Q: What does r2SCAN with HSE06 band edges give for a Zr atom occupying a La lattice site in CaFe2O4-type La2BaO4 (site 4c at 0.07 0.25 0.89)?
A: The transition level above valence band (+1/0) is 4.53 eV and the transition level below conduction band (+1/0) is 0.01 eV.

Q: What does HSE06 give for the (110) surface of Na2NiCrF7 (Imma) (ending in half a plane of F over F and 2 F, from the bulk band edges)?
A: The electron affinity is 2.83 eV.

Task: estimate the r2SCAN+U result for the (001) face of perovskite CrMn2SbO6 (Mn2O2 termination above 2 O, from the bulk band edges).
Answer: ionization potential 5.14 eV

When GeS (Pnma) is measured, the formation enthalpy is -69 kJ/mol (298 K).
Q: What does r2SCAN+rVV10 give for orthorhombic GeS (Pnma)?
A: The formation energy is -0.28 eV/atom.